First-principles data

| Formula | System | Theory | Remark | Result |
|---|---|---|---|---|
| CH<sub>3</sub>CH(CH<sub>2</sub>)CH<sub>3</sub> adsorbed on the θ-phase CuAl<sub>2</sub> (101) surface, Al/Cu-terminated | supercell area of 1.41 nm² | r2SCAN+rVV10//rev-vdW-DF2 | not checked against measurements; at best metastable in rev-vdW-DF2; may be far too high, as forms that rebuild the surface were set aside | integral formation energy per adsorbate at 7.1 nm⁻², CH<sub>4</sub>(g)/H<sub>2</sub>(g) references 4.25 eV |
| fluorine adatom layer on the aluminum-terminated Ni<sub>2</sub>Al<sub>3</sub>(10-11) surface | supercell area of 1.21 nm² | RPBE//rev-vdW-DF2 | not checked against measurements; the surface itself rearranges; may be far too high, as forms that rebuild the surface were set aside | average formation energy per adsorbate at a coverage of 19.0 nm⁻², relative to gas-phase F<sub>2</sub> -3.97 eV; average formation energy per adsorbate at a coverage of 19.9 nm⁻², relative to gas-phase F<sub>2</sub> -3.92 eV |
| C<sub>2</sub>H<sub>5</sub> overlayer on Al-terminated D023-ZrAl<sub>3</sub>(110) | supercell area of 1.47 nm² | rev-vdW-DF2 | not checked against measurements; the surface itself rearranges | integral formation energy per adsorbate at 8.2 nm⁻², CH<sub>4</sub>(g)/H<sub>2</sub>(g) references 1.42 eV |
| N(CH<sub>3</sub>)<sub>2</sub> adsorbed on Al/Ru-terminated RuAl(110) | supercell area of 1.01 nm² | rev-vdW-DF2 | not checked against measurements; at best metastable in rev-vdW-DF2; a forced packing, past saturation | ΔE<sub>f</sub> per adsorbate at θ = 7.9 nm⁻² (ref. CH<sub>4</sub>(g), NH<sub>3</sub>(g), H<sub>2</sub>(g)) 3.52 eV |
| atomic B adlayer on Rh(100) | supercell area of 1.16 nm² | optB88-vdW//rev-vdW-DF2 | the surface itself rearranges; the thin slab's top layer has slid | integral formation energy per adsorbate at 13.8 nm⁻², BH<sub>3</sub>(g)/H<sub>2</sub>(g) references -1.78 eV |
| Al/Cu-terminated η2-CuAl(001) slab (axes b < c < a) with adsorbed NH | supercell area of 1.23 nm² | optB88-vdW//rev-vdW-DF2 | not checked against measurements | integral formation energy per adsorbate at 0.8 nm⁻², NH<sub>3</sub>(g)/H<sub>2</sub>(g) references -0.41 eV |
| atomic F adlayer on Ir(100) | supercell area of 1.19 nm² | optB88-vdW//rev-vdW-DF2 | - | average formation energy per adsorbate at a coverage of 15.9 nm⁻², relative to gas-phase F<sub>2</sub> -2.29 eV; average formation energy per adsorbate at a coverage of 18.5 nm⁻², relative to gas-phase F<sub>2</sub> -2.03 eV; average formation energy per adsorbate at a coverage of 21.0 nm⁻², relative to gas-phase F<sub>2</sub> -1.72 eV |
| oxygen adatom layer on the aluminum-terminated NiAl(100) surface | supercell area of 1.0 nm² | optB88-vdW//rev-vdW-DF2 | not checked against measurements; the surface itself rearranges | average formation energy per adsorbate at a coverage of 12.1 nm⁻², relative to gas-phase O<sub>2</sub> -4.67 eV |